First-principles data

* ahrensite (Fe2SiO4): r²SCAN+U (remark: the magnetic order is undecided) magnetization 0.00 T, energy by which FM order is favored over the best competing order -3 meV per magnetic atom
* HfFeAl [Cmcm]: DFT (r2SCAN) magnetization 0.00 T, absolute DOS spin polarization at EF 0.00 %, energy by which FM order is favored over the best competing order -12 meV per magnetic atom
* Y7Cu16TaO32 [#5]: r²SCAN+U (remark: the magnetic order is undecided) magnetization 0.19 T, energy by which FM order is favored over the best competing order 0.0 meV per magnetic atom